{"compound": "α-cristobalite SiO2(101) surface with 4.9 single silanol groups/nm²", "system": "reaction O-In(acac)2* + H2O → O-In(OH)(acac)* + Hacac (co-reactant's ligand exchange; following O-H* + In(acac)3 → O-In(acac)2* + Hacac; the grafted In is bonded to one O and one OH of the surface), 1.63 nm² supercell", "method": "r2SCAN+rVV10", "transition-state In-O bond length, longer of the two bonds broken [angstrom]": 2.31, "lower bound on the magnitude of the unstable-mode frequency at the transition state [cm-1]": 380}